Compound; System; Method; Remark; Height of the crossing point above the initial-state minimum in the configuration coordinate diagram, electron capture at q = -1 [eV]
m-HfO2; Co substituting for Hf (Co(Hf)), spin state with total moment 4 μB for defect charge -1 and 3 μB for defect charge -2; HSE; "from an extrapolated curve; such barriers missed their lab check, and real ones can be far lower"; 1.69